Compound	System	Method	Remark	Isotropic hyperfine coupling constant of ¹⁷⁷Hf [MHz]	Dipolar ¹⁷⁷Hf hyperfine coupling constant T (A∥ = a_iso + 2T) [MHz]
monoclinic hafnium oxide	F–Sc defect pair (F_{O}–Sc_{Hf}), charge -1, spin 1/2, on the O site with 3 Hf at a mean 2.08 Å, about C1 symmetry, nucleus: Hf with 7 O at 2.05 to 2.24 Å, 3.39 Å from the atom with the most spin	HSE	hardly checked against measurements for such a metal; the orbital term is left out, and may be large; the isotropic part lacks core polarization	19.5	-0.99